DFT results

## MnHCl4 (C2/c)
r2SCAN+U+rVV10 results
overall nucleus-to-nucleus thickness of the 2D sheet: 5.26 Å
centre-to-centre layer separation in the crystal: 8.57 Å
min. interlayer contact length: 3.55 Å

## ordered Ba0.75Sr0.25S (001) (P4/mmm), BaS-terminated, with BaS and BaS beneath, from the bulk band edges
HSE06 results
valence band maximum below the vacuum level: 4.87 eV

## V1.5Sb0.5O5 (C2/c), random alloy
r2SCAN results
formation energy: -2.17 eV atom⁻¹

## ordered PbZr0.8Ti0.2O3 (Cm), N_{O}, Wyckoff 2a (0.4, 0, 0.42), at the chemical potential limit that most favors the defect
r2SCAN with HSE06 band edges results
E_f(q = +3, EF = E_VBM): -0.01 eV
E_f(q = +2, EF = E_VBM): 1.17 eV
E_f(q = 0, EF = E_VBM): 3.59 eV
E_f(q = -1, EF = E_VBM): 4.84 eV

## gallium mononitride, Sc_{Ga}-P_{N} pair
HSE06 results
Eb for P_{N}^{+1} + Sc_{Ga}^{0} ⇌ (P_{N}-Sc_{Ga})^{+1} (energy cost of separating the pair): -0.16 eV
Eb for P_{N}^{0} + Sc_{Ga}^{0} ⇌ (P_{N}-Sc_{Ga})^{0} (energy cost of separating the pair): -0.27 eV

## C9H10CeNO12 (010) (P-1), terminated by half a layer of H, with H beneath
r2SCAN+rVV10 results
μ_loc (topmost Ce atoms): 0.94 Bohr magnetons

## Zn12Er (110) (I4/mmm), terminated by half a layer of Zn, with 2 Zn and 2 Zn beneath and, on the other side, terminated by half a layer of Zn, with ErZn2 beneath
r2SCAN results
surface energy γ̄ (mean of top and bottom surfaces): 1.36 J/m2
isotropic part of the mean tensile surface stress: 0.4 N/m

## strontium molybdate(VI) (P21/c), Ho_{Sr}
r2SCAN with HSE06 band edges results
remark: 4f levels left out
transition level ε(+1/0) measured from the VBM: 4.77 eV
transition level ε(+1/0) measured down from the CBM: 0.97 eV
transition level ε(0/−1) measured from the VBM: 5.60 eV
transition level ε(0/−1) measured down from the CBM: 0.14 eV

## Ir0.746Au0.254 (Fm-3m), random alloy
r2SCAN results
energy of mixing: 272.8 meV/atom
interaction parameter Ω: 1.440 eV per shared site
crystallographic density Dx: 21.44 g/cc
excess volume relative to Vegard's law: -0.2 %

## SnIrHf (0001) (P-62m), Hf3Ir-terminated, with Ir2Sn3 beneath
r2SCAN results
WF: 3.69 eV

## Ta3GdO9 (100) (C2/m), terminated by 2 Ta, with O beneath, from the bulk band edges
HSE06 results
EA: 3.24 eV

## BaCaV2O7 (Pnma), (001) surface, ending in O over O and O, from the bulk band edges
r2SCAN results
valence band maximum below the vacuum level: 7.74 eV

## Co4TiMg (111) (F-43m), terminated by 3 Co, with Ti beneath
r2SCAN results
WF: 4.95 eV

## Fe4CaO6 (001) (Cmcm), CaO-terminated, with O beneath, from the bulk band edges
r2SCAN+U results
EA: 1.94 eV

## aluminium nitride, Si_{Al}-Si_{Al} pair
PBE0 results
Eb for Si_{Al}^{+1} + Si_{Al}^{+1} ⇌ (Si_{Al}-Si_{Al})^{+2} (energy cost of separating the pair): -0.63 eV
Eb for Si_{Al}^{-1} + Si_{Al}^{+1} ⇌ (Si_{Al}-Si_{Al})^{0} (energy cost of separating the pair): 0.81 eV

## thallium zinc phosphate (101) (P21), O-terminated, with Tl2O beneath, from the bulk band edges
r2SCAN results
EA: 2.22 eV